When amorphous Ru50Ta50 with one Ru atom replaced by Y (sample mean, one value per site) is calculated with r²SCAN (remark: this method missed its lab check; a learned potential made the glass; some hops end in hardly any well; only 2 sites gave a value; sites were chosen for an easy hop of the host's atom), the activation energy of the vacancy hop relative to Ru's own (barrier difference less binding) is -1.63 eV.

When amorphous Ru50Ta50 with one Ru atom replaced by Ir (sample mean, one value per site) is calculated with r²SCAN (remark: this method missed its lab check; a learned potential made the glass; only 2 sites gave a value; sites were chosen for an easy hop of the host's atom), the activation energy of the vacancy hop relative to Ru's own (barrier difference less binding) is 0.15 eV.

When amorphous Ru50Ti50 with one Ru atom replaced by Rh (sample mean, one value per site) is calculated with r²SCAN (remark: this method missed its lab check; a learned potential made the glass; sites were chosen for an easy hop of the host's atom), the activation energy of the vacancy hop relative to Ru's own (barrier difference less binding) is -0.25 eV.

When amorphous Ru70Ta30 with one Ru atom replaced by Al (sample mean, one value per site) is calculated with r²SCAN (remark: this method missed its lab check; a learned potential made the glass; sites were chosen for an easy hop of the host's atom), the activation energy of the vacancy hop relative to Ru's own (barrier difference less binding) is -0.37 eV.

We ran RPBE on r2SCAN geometries on Mo on Ru's site in amorphous Ru50Ti50 (mean over sites) (remark: the same calculation in r2SCAN missed its lab check; a learned potential made the glass; sites were chosen for an easy hop of the host's atom) and found that its activation energy of the vacancy hop relative to Ru's own (barrier difference less binding) is 0.01 eV.

When amorphous Ru72B28 with one Ru atom replaced by Cu (sample mean, one value per site) is calculated with RPBE on r2SCAN geometries (remark: the same calculation in r2SCAN missed its lab check; a learned potential made the glass; some hops differ from the host atom's; sites were chosen for an easy hop of the host's atom), the activation energy of the vacancy hop relative to Ru's own (barrier difference less binding) is -0.40 eV.

When amorphous Ru72B28 with one Ru atom replaced by Rh (sample mean, one value per site) is calculated with RPBE on r2SCAN geometries (remark: the same calculation in r2SCAN missed its lab check; a learned potential made the glass; sites were chosen for an easy hop of the host's atom), the activation energy of the vacancy hop relative to Ru's own (barrier difference less binding) is -0.28 eV.

We ran PBEsol on r2SCAN geometries on amorphous Ru50Ta50 with one Ru atom replaced by Re (sample mean, one value per site) (remark: the same calculation in r2SCAN missed its lab check; a learned potential made the glass; only 2 sites gave a value; sites were chosen for an easy hop of the host's atom) and found that its activation energy of the vacancy hop relative to Ru's own (barrier difference less binding) is 0.16 eV.

When amorphous Ru70Ta30 with one Ru atom replaced by Mo (sample mean, one value per site) is calculated with r²SCAN (remark: this method missed its lab check; a learned potential made the glass; some hops differ from the host atom's; sites were chosen for an easy hop of the host's atom), the activation energy of the vacancy hop relative to Ru's own (barrier difference less binding) is -0.35 eV.

When amorphous Ru70Ta30 with one Ru atom replaced by Rh (sample mean, one value per site) is calculated with PBEsol on r2SCAN geometries (remark: the same calculation in r2SCAN missed its lab check; a learned potential made the glass; sites were chosen for an easy hop of the host's atom), the activation energy of the vacancy hop relative to Ru's own (barrier difference less binding) is -0.15 eV.

When amorphous Ru50Ta50 with one Ru atom replaced by Nb (sample mean, one value per site) is calculated with PBEsol on r2SCAN geometries (remark: the same calculation in r2SCAN missed its lab check; a learned potential made the glass; only 2 sites gave a value; sites were chosen for an easy hop of the host's atom), the activation energy of the vacancy hop relative to Ru's own (barrier difference less binding) is -0.51 eV.

We ran r²SCAN on amorphous Ru50Ta50 with one Ru atom replaced by Sn (sample mean, one value per site) (remark: this method missed its lab check; a learned potential made the glass; only 1 site gave a value; sites were chosen for an easy hop of the host's atom) and found that its activation energy of the vacancy hop relative to Ru's own (barrier difference less binding) is -0.76 eV.